First-principles data

DD-PBE0 on HSE06 geometries run on AlN, carbon-beryllium pair (C(N)–Be(Al)), charge +1, spin 1/2, about Cs symmetry, nucleus: N with 4 Al at 1.85 to 1.91 Å, 3.16 Å from the atom with the most spin, mean of 2 alike (remark: this charge is never the stable one) finished: ¹⁴N Fermi contact hyperfine constant = 5.99 MHz, ¹⁴N dipolar HFCC A_dip (A∥ = A_iso + 2A_dip) = 2.06 MHz, CQ(¹⁴N) = -0.37 MHz, Voronoi atomic spin population ρ = 0.037 electrons